Simulation summary

crystal	space group	system	method	remark	result
InGaTe2	Pm	sheet, 1 layer	PBE+D3(BJ)	-	ionization potential 5.40 eV
CSi3	P3m1	B substituting for Si (site 6 of 6), 1 in 24	GFN1-xTB (tight binding)	doubtful: the average over energy may be far from the value at the Fermi level itself, and can even change the other way	density of states within about 0.4 eV of the Fermi level 0.095 states/eV per atom